Computed values

Task: estimate the PBEsol result for GaNbC2 (P6_3mc).
Answer: volume per atom 13.1 Å³/atom

Q: What does PET-MAD-S 1.6 (machine-learned potential) give for YScN2 (P3m1) (uniaxially strained by +2% along [0001])?
A: The volume per atom is 13.2 Å³/atom.

Q: What does SevenNet-0 (machine-learned potential) give for Ba2TaSnO6 (P4/mmm) (+4.5% biaxial strain in the (001) plane)?
A: The volume per atom is 15.7 Å³/atom.

Q: What does MACE-MPA-0 (machine-learned potential) give for WNb2Mo3Co7 (R3m) (+1.5% biaxial strain in the (11-20) plane)?
A: The volume per atom is 13.3 Å³/atom.